Calculated properties

At the PBEsol on HSE06 geometries level, Cu_{i} in quartz (SiO2) (P3221) (charge +2, spin 1/2, about C1 symmetry, nucleus: O with 2 Si at 1.65 to 1.67 Å and 1 Cu at 2.23 Å, 2.23 Å from the atom with the most spin) shows an isotropic hyperfine parameter a for ¹⁷O of -22.6 MHz, an anisotropic ¹⁷O hyperfine coupling constant b (A∥ = a + 2b) of -10.3 MHz and a Voronoi spin population of the atom of 0.058 electrons. According to r2SCAN on HSE06 geometries, Sb on Al's site in α-Al2O3 (R-3c) (charge -3, spin 1/2, about C1 symmetry, nucleus: O with 3 Al at 1.78 to 1.86 Å and 1 Sb at 2.34 Å, 2.34 Å from the atom with the most spin) (remark: this charge is never the stable one; in a test radical the isotropic part was over 25% off the all-electron value) has an isotropic hyperfine parameter a for ¹⁷O of -118 MHz and an anisotropic ¹⁷O hyperfine coupling constant b (A∥ = a + 2b) of -16.0 MHz. At the HSE06 hybrid DFT level, Mo_{i} in monoclinic HfO2 (charge -3, spin 1/2, about C1 symmetry, nucleus: O with 4 Hf at 2.11 to 2.25 Å, 3.63 Å from the atom with the most spin) (remark: this charge is never the stable one) shows an isotropic hyperfine parameter a for ¹⁷O of -9.07 MHz, an anisotropic ¹⁷O hyperfine coupling constant b (A∥ = a + 2b) of -2.53 MHz, a ¹⁷O CQ of -0.96 MHz, a quadrupole asymmetry parameter of 0.33, a Voronoi spin population of the atom of 0.042 electrons and a s-projected spin magnetization within the atom's PAW sphere of 0.001 electrons. At the PBEsol on HSE06 geometries level, V_{O} in HfZrO4 (Pc) (polar orthorhombic phase, Hf and Zr in alternate (001) planes, charge -1, spin 1/2, on the O site with 2 Hf and 2 Zr at a mean 2.19 Å, about C1 symmetry, nucleus: O with 2 Hf at 2.04 to 2.12 Å and 1 Zr at 2.15 Å, 4.39 Å from the atom with the most spin) shows an isotropic hyperfine parameter a for ¹⁷O of -5.79 MHz, an anisotropic ¹⁷O hyperfine coupling constant b (A∥ = a + 2b) of -1.69 MHz, a ¹⁷O CQ of 1.15 MHz and a Voronoi spin population of the atom of 0.024 electrons. According to r2SCAN on HSE06 geometries, Ru_{In} in bixbyite In2O3 (Ia-3) (charge +2, spin 3/2, on the In site with 6 O at a mean 2.18 Å, about S6 symmetry, nucleus: O with 1 Ru at 1.96 Å and 3 In at 2.24 to 2.33 Å, 1.96 Å from the atom with the most spin, mean of 6 alike) (remark: in a test radical the isotropic part was over 25% off the all-electron value) has an isotropic hyperfine parameter a for ¹⁷O of -5.21 MHz and an anisotropic ¹⁷O hyperfine coupling constant b (A∥ = a + 2b) of 3.24 MHz. According to DD-PBE0 on HSE06 geometries, the (V_{Ga}–Hf_{In}) defect complex in InGaZnO4 (P2/m) (Ga and Zn ordered in rows, charge -1, spin 1/2, on the In site with 6 O at a mean 2.19 Å, about C1 symmetry, nucleus: O with 2 Zn at 1.96 Å and 1 Ga at 2.17 Å, with the most spin) has an isotropic hyperfine parameter a for ¹⁷O of -51.0 MHz, an anisotropic ¹⁷O hyperfine coupling constant b (A∥ = a + 2b) of -129 MHz, a ¹⁷O CQ of -14.5 MHz and a Voronoi spin population of the atom of 0.885 electrons. According to DD-PBE0 on HSE06 geometries, the (H_{i}–V_{Mg}) defect complex in MgO (charge 0, spin 1/2, about C4v symmetry, nucleus: O with 5 Mg at 2.02 to 2.06 Å, 3.05 Å from the atom with the most spin, mean of 4 alike) (remark: HSE06, which gave the structure, may spread the hole too far) has an isotropic hyperfine parameter a for ¹⁷O of -2.79 MHz, an anisotropic ¹⁷O hyperfine coupling constant b (A∥ = a + 2b) of -3.62 MHz, a ¹⁷O CQ of 0.82 MHz and a Voronoi spin population of the atom of 0.019 electrons. At the r2SCAN on HSE06 geometries level, the (V_{O}–C_{O}) defect complex in monoclinic ZrO2 (P21/c) (charge +1, spin 1/2, on the O site with 4 Zr at a mean 2.21 Å and the O site with 3 Zr at a mean 2.09 Å, about C1 symmetry, nucleus: O with 3 Zr at 2.06 to 2.14 Å, 4.44 Å from the atom with the most spin) (remark: this charge is never the stable one; in a test radical the isotropic part was over 25% off the all-electron value) shows an isotropic hyperfine parameter a for ¹⁷O of -10.9 MHz and an anisotropic ¹⁷O hyperfine coupling constant b (A∥ = a + 2b) of -3.10 MHz. At the DD-PBE0 on HSE06 geometries level, the (V_{Zn}–F_{O}) defect complex in ZnO (charge +1, spin 1, about Cs symmetry, nucleus: O with 4 Zn at 1.95 to 1.98 Å, 3.02 Å from the atom with the most spin, mean of 2 alike) shows an isotropic hyperfine parameter a for ¹⁷O of -1.73 MHz, an anisotropic ¹⁷O hyperfine coupling constant b (A∥ = a + 2b) of -3.08 MHz, a ¹⁷O CQ of -0.63 MHz and a Voronoi spin population of the atom of 0.033 electrons. According to DD-PBE0 on HSE06 geometries, the (V_{Ga}–F_{O}) defect complex in monoclinic Ga2O3 (charge +1, spin 3/2, on the Ga site with 4 O at a mean 1.84 Å and the O site with 3 Ga at a mean 1.91 Å, about Cs symmetry, nucleus: O with 3 Ga at 2.01 to 2.06 Å, 3.03 Å from the atom with the most spin) (remark: the ground state is unsure) has an isotropic hyperfine parameter a for ¹⁷O of -17.1 MHz, an anisotropic ¹⁷O hyperfine coupling constant b (A∥ = a + 2b) of -43.5 MHz, a ¹⁷O CQ of -14.3 MHz and a Voronoi spin population of the atom of 0.871 electrons.